Simulation summary

Crystal & Space group & Case & Functional & Theoretical E_gap [eV] \\
\hline
AgPb4O4Cl & P4/n, tetragonal & 2D sheet, 2 layers & optB88-vdW & 2.59 \\